DFT results

crystal; case; theory; remark; result
non-crystalline SiO2 with 4.1 surface OH groups per square nanometer; "bis(hexafluoroacetylacetonato)copper adsorbed on a full inhibitor layer of (dimethylamino)trimethylsilane (bound by SiMe3(NMe2) + H* → SiC3H9* + C2H7N; 2.8 per nm²), 1.45 nm² cell, gas at 10 Pa"; transition-state theory on r2SCAN+rVV10; "not checked against measurements; crowded by its periodic images; one patch of a glass that a learned potential made; the slab has a lower form; with estimated vibrations"; lg θeq for molecular adsorption at 250 °C, with no reactions considered -7.2
non-crystalline HfO2 with 6.7 surface OH groups per square nanometer; "reaction O-H* + LaCp3 → O-La(C5H5)2* + CpH (LaCp3 = tris(cyclopentadienyl)lanthanum) at a full inhibitor layer of aniline (bound by aniline + OH* → C6H6N* + H2O; 4.2 per nm²), less one molecule per cell,, 1.19 nm² cell, gas at 10 Pa"; transition-state theory on optB88-vdW//r2SCAN+rVV10; "not checked against measurements; a surface atom is drawn up, over an unknown barrier; an unconfirmed saddle; one patch of a glass that a learned potential made; with estimated vibrations"; "log10 of net reaction events per site per second at 150 °C, disregarding competing reactions -8.6; log10 of net reaction events per site per second at 250 °C, disregarding competing reactions -7.2; log10 of net reaction events per site per second at 350 °C, disregarding competing reactions -6.4"
clean (100)-oriented TiN surface; "reaction [CH3O3S]* + Ru(tmm)(CO)3 → [CH3O3S]Ru(tmm)(CO)2* + CO (Ru(tmm)(CO)3 = tricarbonyl(trimethylenemethane)ruthenium) at a full inhibitor layer of methanesulfonic acid (bound by MeSO3H → CH3SO3* + ½ H2; 5.6 per nm²), less one molecule per cell,, 1.78 nm² cell, gas at 10 Pa"; transition-state theory on r2SCAN+rVV10; "not checked against measurements; from a constrained structure, not a true saddle; its electronic state is in doubt; with estimated vibrations"; "Arrhenius activation energy of the surface reaction starting from the adsorbed state at 250 °C 1.97 eV; log10(A / s⁻¹) for the reaction from the adsorbed state at 250 °C 11.3; log10(k/s⁻¹) from the adsorbed state at 250 °C -7.7; decadic logarithm of the reverse reaction rate constant, k in s⁻¹, at 250 °C 2.4; log10 of the reaction probability at 250 °C -18.4"
bare Ru(0001) surface; "reaction Al(iBu)3 → Al(iBu)2* + iBu* (Al(iBu)3 = triisobutylaluminium) at a full inhibitor layer of butanethiol (bound by BuSH → C4H9S* + ½ H2; 5.7 per nm²), less one molecule per cell,, 1.57 nm² cell"; rev-vdW-DF2//r2SCAN+rVV10; "not checked against measurements; from a constrained structure, not a true saddle"; "TS energy relative to separated reactants 3.79 eV; energy barrier with respect to the adsorbed state 4.48 eV"
bare Cu(111); "reaction Ru(tmm)(CO)3 → Ru(tmm)(CO)2* + CO* (Ru(tmm)(CO)3 = tricarbonyl(trimethylenemethane)ruthenium) at a full inhibitor layer of 1,3-diisopropylimidazol-2-ylidene (bound by IiPr → IiPr*; 1.3 per nm²), 1.48 nm² cell, gas at 10 Pa"; transition-state theory on r2SCAN+rVV10; "not checked against measurements; from a constrained structure, not a true saddle; the inhibitors move aside, over an unknown barrier; the top may be a constrained point on the way into the layer; with estimated vibrations"; "Arrhenius activation energy of the surface reaction starting from the adsorbed state at 250 °C 0.81 eV; log10(A / s⁻¹) for the reaction from the adsorbed state at 250 °C 12.1; log10(k/s⁻¹) from the adsorbed state at 250 °C 4.2; decadic logarithm of the reverse reaction rate constant, k in s⁻¹, at 250 °C 2.0; lg(rf / s⁻¹) per site, reverse reaction excluded, T = 250 °C -5.6"
bare W(110) surface; "reaction Ta(NtBu)(NMe2)3 → C10H26N4Ta* + H* (by C-H scission; Ta(NtBu)(NMe2)3 = (tert-butylimido)tris(dimethylamido)tantalum) at a full inhibitor layer of aniline (bound by aniline → C6H6N* + ½ H2; 2.7 per nm²), 1.48 nm² cell"; r2SCAN+rVV10; "not checked against measurements; a product has no bond to the surface, and might desorb; the inhibitors move aside, over an unknown barrier"; E(adsorbed products) − E(separated reactants) -0.32 eV